Simulation summary

An In atom (neighbours O at 2.09, 2.09, 2.12, 2.13 and 2.30 Å; nearest metal Zn at 3.06 Å; 4.6 Å from the defect) at an O vacancy (charge +1; the missing O was bonded to 2 In, 1 Ga and 1 Zn; nearest metals Zn at 1.7 Å, Ga at 1.9 Å, In at 2.3 Å, In at 2.7 Å and Zn at 3.8 Å) in amorphous InGaZnO4 of low density (5.53 g/cm³) was studied in HSE06 on r2SCAN geometries (remark: not checked against measurements; a learned potential made the glass; this method's Ga and In couplings were 30 to 70% too small in two measured radicals; the isotropic part lacks core polarization; this form is never the stable one in HSE06), where its Fermi contact term for ¹¹⁵In equals 56.6 MHz, its A_min(¹¹⁵In) (hyperfine principal value of smallest magnitude) equals 55.3 MHz, its principal ¹¹⁵In hyperfine coupling constant of intermediate magnitude equals 55.8 MHz and its principal value of A(¹¹⁵In) with the largest magnitude equals 58.8 MHz.